{"formula": "W5Mo", "sg": "#65", "xc": "r²SCAN", "average volume per atom [Å3/atom]": 15.9}
{"formula": "Ca8InAl2", "sg": "#71", "xc": "r²SCAN", "K [GPa]": 27.7}
{"formula": "NiIr2", "sg": "#12", "xc": "r²SCAN", "plasma frequency ω_p [eV]": 3.88, "RMS Fermi velocity [×10⁵ m/s]": 2.53, "λ × ρ_0 [×10⁻¹⁶ Ω m²]": 9.22, "lowest plasma frequency ω_p [eV]": 3.15, "maximum plasma energy ħω_p [eV]": 4.96, "ρλ along the most favorable axis [×10⁻¹⁶ Ω m²]": 5.90}
{"formula": "Sr2Pt4ZnAl3", "sg": "#115", "xc": "r²SCAN", "mean Bader basin volume V_Bader of Sr [Å3]": 17.7, "mean Bader basin volume V_Bader of Pt [Å3]": 31.0, "mean Bader basin volume V_Bader of Zn [Å3]": 14.4, "mean Bader basin volume V_Bader of Al [Å3]": 7.7}